First-principles data

* Y2Ag2Te3Se in P-3m1: PBEsol energy of mixing from YAgSe2 and YAgTe2 in the P-3m1 structure 12.12 meV/atom